DFT results

[RPBE ΔSCF on r2SCAN+rVV10 geometries] Mo(110) surface with a 1/2 ML (2×1) oxygen overlayer in threefold sites, surface Mo atom (bonded to O and 10 Mo, and to O of the adsorbate; 1.1 Å below the adsorbate-free surface's top heavy atom) beside intact adsorbed acetone, surface concentration Γ = 0.89 nm⁻²: Mo 3d5/2 XPS peak position on a Fermi-referenced binding-energy scale calibrated with one measured line = 228.17 eV, Mo 3d5/2 CLS relative to the substrate component = 0.28 eV